Simulation summary

Task: estimate the r²SCAN+rVV10 result for a freestanding (001)-oriented antipolar Pbca HfO2 thin film with a thickness of 6 cation layers (indexed on a 10.0 × 5.2 × 5.0 Å cell, bare, doped with 1 Ti for Hf per 52 Å² cell, dopants in the outermost cation layer) (remark: not checked against measurements).
Answer: average effective coordination number (ECN) of titanium atoms 4.3, average bond length d_avg at the Ti site 1.882 Å, average atoms-in-molecules (AIM) charge on titanium 2.26 e and mean bond-vector change far from the dopant atoms 0.01 Å